Computed values

Compound  Space group  Case  Method  Remark  Result
ordered Mg$_{0.5}$Zn$_{0.5}$O  Pmc2$_1$  Fe dopant on a Zn site, an ordered alloy  DD-RSH-CAM  this method missed its lab check on levels  luminescence band width at room temperature for capture of a hole by the defect with charge 0 0.76 eV
MgZnSe2  P-4m2  Cu on Zn's site, an ordered alloy  HSE06  this method missed its lab check on levels  spectral width of the emission at room temperature (e⁻ capture, initial q = 0) 0.29 eV